Computed values

When NaMo₆Se₈ (sodium molybdenum selenide) (space group R-3, No. 148) ((0001) in-plane biaxial strain of +2.4%) is calculated with MS2, the computed band gap is 0.00 eV. As measured, Nb (Im-3m) has a bulk modulus of 170.3 GPa (bcc). We ran LDA on body-centered cubic Nb and found that its bulk modulus is 194 GPa. As measured, PbTiO3 (tetragonal perovskite, P4mm) has a bulk modulus of 85.7 GPa (X-ray diffraction). When cubic PbTiO₃ (initial space group: Pm-3m) is calculated with vdW-DF-C09, the bulk modulus is 194 GPa. When LuNbTe2 (space group P-3m1) is calculated with PBE, the formation energy is -0.59 eV/atom. We ran SevenNet-l3i5 (machine-learned potential) on Zr2HfCN2 (space group P3m1) and found that its shear modulus (Hill average) is 128.5 GPa, its Young's modulus (Hill average) is 327.8 GPa, its elastic constant C11 is 417.9 GPa, its elastic constant C12 is 168.8 GPa, its elastic constant C13 is 159.3 GPa and its elastic constant C33 is 382.7 GPa. We ran PBEsol on intermetallic Mn₂Pd₃Ni₃ (space group P4mm, No. 99) and found that its density is 9.979 g/cm³, its mean distance to the nearest neighbour is 2.532 Å, its lattice constant a is 3.724 Å, its lattice constant c is 7.262 Å and its mean distance from the Pd site to its 12 nearest neighbours is 2.663 Å. We ran PBE on CuSn₈Sb (copper tin antimonide) (space group C222, No. 21) and found that its formation energy is 0.09 eV/atom. When CrNb2CN2 (space group Imm2) is calculated with PBEsol, the lattice constant a is 3.056 Å, the lattice constant b is 4.314 Å, the lattice constant c is 9.122 Å, the density is 7.671 g/cm³ and the mean distance to the nearest neighbour is 2.104 Å. When InGaSbBi (space group R3m, No. 160) ((10-10) biaxial strain, ε∥ = +3%, ε⊥ = 0) is calculated with PBEsol, the density of states within about 0.2 eV of the Fermi level is 0.125 states/eV per atom and the mean in-plane stress, positive in tension is 2.508 GPa. We ran LDA on TaW (space group R-3m) and found that its density of states within about 0.2 eV of the Fermi level is 1.120 states/eV per atom and its mean Fermi velocity is 5.067 10⁵ m/s. When ScInN₂ (scandium indium nitride) (space group R-3m, No. 166) ((10-10) in-plane biaxial strain of +1%) is calculated with PBEsol, the strain normal to the (10-10) plane is -0.587 %. When FeAlNP (space group P3m1) (on the lattice of FeAlNAs) is calculated with PW91, the net magnetic moment is 0.97 μB/atom.